Calculated properties

amorphous 4:2:3 indium-gallium-zinc oxide, O atom (bonded to 3 In and 1 Zn; 2.97 Å from the defect) at an O vacancy with one H 3.7 Å away (charge -1; as H on metal; the missing O was bonded to 1 In, 1 Ga and 2 Zn; the metals nearest to the vacant site are Zn at 1.6 Å, In at 2.0 Å, In at 2.2 Å, Zn at 2.3 Å and Ga at 3.0 Å) by r²SCAN (remark: not checked against measurements; a learned potential made the glass; it may ionize in a larger cell; metals trap two of the electrons, and in HSE06 such forms are almost never as stable as charge +1; without the cell's charged background, about 0.2 eV higher per unit of positive charge; with the core hole its sign may differ) → initial-state O 1s core-level shift (CLS) from the mean O binding energy in the defect-free film 0.24 eV, initial-state O 1s core-level binding energy shift relative to the same atom in the defect-free structure 0.14 eV
amorphous 4:1:1 indium-gallium-zinc oxide, O atom (bonded to 3 In; 2.78 Å from the defect) at an O vacancy holding two H (charge +2; as one H on metal and a hydroxyl; the missing O was bonded to 4 In; nearest metals In at 2.1 Å, In at 2.3 Å, In at 2.5 Å, In at 2.6 Å and Ga at 3.3 Å) by r²SCAN (remark: not checked against measurements; a learned potential made the glass; without the cell's charged background, about 0.2 eV higher per unit of positive charge; with the core hole its sign may differ) → initial-state O 1s core-level shift (CLS) from the mean O binding energy in the defect-free film 0.04 eV, initial-state O 1s core-level binding energy shift relative to the same atom in the defect-free structure 0.25 eV